Compound; Space group; Case; Method; Density of states within about 0.2 eV of the Fermi level [states/eV per atom]; Mean Fermi velocity [10⁵ m/s]
LaCuGe; P6̄m2, No. 187; in the UCuGe lattice; optPBE-vdW; 0.542; 3.148